Computed values

| compound | symmetry | system | theory | remark | result |
|---|---|---|---|---|---|
| Zr₂Ti₂Mn₃Rh | P4mm, No. 99 | superlattice with a 2 + 2 repeat | DFT (LDA) | doubtful: it includes the strain energy of another functional's geometry | ΔH_f -0.1 eV atom⁻¹ |
| CdHgMg4S2Te3Se | Cm | 2 + 2 superlattice | DFT-HSE06 | - | computed VBM–CBM gap 1.4 eV |